First-principles data

## ordered Cd$_{0.2}$Zn$_{0.8}$S$_{0.8}$Te$_{0.1}$Se$_{0.1}$ [Pm]
revPBE results
remark: doubtful: it includes the strain energy of another functional's geometry
ΔE$_{mix}$ vs. R3m CdZn$_4$S$_4$Te and R3m CdZn$_4$S$_4$Se: 0.394 meV/atom